First-principles data

amorphous In-Zn oxide (In:Zn = 1:3), Zn atom (bonded to 4 O; 3.46 Å from the defect) at an O vacancy (charge 0; the missing O was bonded to 2 In and 2 Zn; nearest metals Zn at 1.6 Å, In at 2.0 Å, Zn at 2.2 Å, In at 2.6 Å and Zn at 2.7 Å) by r²SCAN (remark: not checked against measurements; a learned potential made the glass; it may ionize in a larger cell; with the core hole its sign may differ) → initial-state Zn 1s binding-energy shift (relative to its element's mean in the defect-free film) -0.20 eV, initial-state Zn 1s binding-energy shift (relative to the same atom without the defect) 0.01 eV
α-cristobalite SiO2(101) surface with 4.9 single silanol groups per nm², F atom (bonded to Nb) of intact adsorbed NbF5, adsorbate coverage of 0.61 per nm² by HSE06 ΔSCF on r²SCAN+rVV10 geometries (remark: not checked against measurements) → core-level F 1s binding-energy shift (relative to F bonded to Nb in gaseous NbF5, 1.84 Å from its heavy neighbour) -1.05 eV
gaseous RhMeCl2, name: dichloro(methyl)rhodium by binary-encounter-Bethe (BEB) theory on Hartree-Fock orbitals with an ωB97M-V threshold (remark: not checked against measurements; Hartree-Fock's electronic state may differ from DFT's; a ground state's spin is unsure) → total electron-impact ionization cross section at 70 eV 13.3 Å², total electron-impact ionization cross section at 100 eV 13.0 Å², total electron-impact ionization cross section at 200 eV 10.4 Å², total electron-impact ionization cross section at 500 eV 6.20 Å², total electron-impact ionization cross section at 1000 eV 3.78 Å²
AlN (wurtzite), B content 8.33% of cation sites, (0001) film, equibiaxial strain -2%, one SQS realization, cell contents Al44B4N48 by r²SCAN+rVV10 → mean Born effective charge of Al (perpendicular to c) 2.53 e, mean Born effective charge of Al (along c) 2.67 e, mean Born effective charge of B (perpendicular to c) 2.31 e, mean Born effective charge of B (along c) 2.39 e, mean Born effective charge of N (perpendicular to c) -2.51 e, mean Born effective charge of N (along c) -2.65 e
β-Si3N4(0001) with 6.0 NH2 and 6.0 NH per nm², etch step (*N)2(*NH)SiF + H2(g) → (*N)2SiHF···*NH2 (H2 adding across the Si-N back bond (to *NH)), 1.50 nm² cell by RPBE//r²SCAN+rVV10 (remark: not checked against measurements) → adsorption energy before reaction (negative if bound) 0.02 eV, reaction energy (from the separated reactants to the product) 1.97 eV
near-interfacial V_O defect containing 2 added H atoms, a-HfO2 on a-InGaZn4O7, 1.0 Å into the a-HfO2 from interface 1 by r²SCAN (remark: one site in one model; one charge is only metastable; a nearby site is lower; a lower state of another sort isn't counted; the same calculation in HSE06 missed its lab check) → transition level above valence band of amorphous InGaZn4O7 (+2/+1) 3.57 eV
CFO* → CO* + F* on Mo(110) by r²SCAN+rVV10//rev-vdW-DF2 (remark: the same calculation in rev-vdW-DF2 missed its lab check) → activation barrier from the adsorbed reactant 0.23 eV
β-Ga2O3 (space group C2/m), interstitial F by r²SCAN with HSE06 band edges (remark: a lower state may be missing) → lowest stable charge -1 e
ScH3 → ScH2 + H (gas phase) by ωB97M-V//ωB97X-D3(BJ) (remark: not checked against measurements) → bond dissociation energy at 0 K 2.99 eV
zinc-blende GaAs, Ga-site B complexed with an As monovacancy (B_{Ga}–V_{As}), lowest-energy configuration for each charge state by HSE06 → transition level above the valence band top at a hydrostatic volume change of -1.5% (+3/+1) 0.057 eV, transition level above the valence band top at a hydrostatic volume change of +1.5% (+3/+1) 0.269 eV, transition level above the valence band top at +2% biaxial strain in the (001) plane in the most favourable orientation (+3/+1) 0.162 eV, transition level above the valence band top at -1% strain under uniaxial stress along [110] in the most favourable orientation (+3/+1) 0.023 eV, transition level above the valence band top at +1% strain under uniaxial stress along [110] in the most favourable orientation (+3/+1) 0.155 eV
triclinic HfZrO4 (hafnium zirconium oxide) (space group P-1, #2), Hf-site Al (Al_{Hf}), ordered alloy by r²SCAN with HSE06 band edges (remark: this method missed its lab check) → highest stable charge 1 e, lowest stable charge -1 e
first transition state in the aqueous cleavage of the Si-O bond of Si(NH2)3-OSiH3 (a cluster model of silicon oxynitride) by acid hydrolysis with H3O⁺, 3 further explicit waters, etchant at 1 mol/L, associative path; at this point: Si-O forms by ωB97M-V/SMD//B3LYP-D4 → Si-O Wiberg bond order (bond to the leaving group) 0.74, intrinsic atomic orbital charge on the central Si 1.81 e, intrinsic atomic orbital charge on the leaving O -1.01 e, Si-O Wiberg bond order (forming bond) 0.09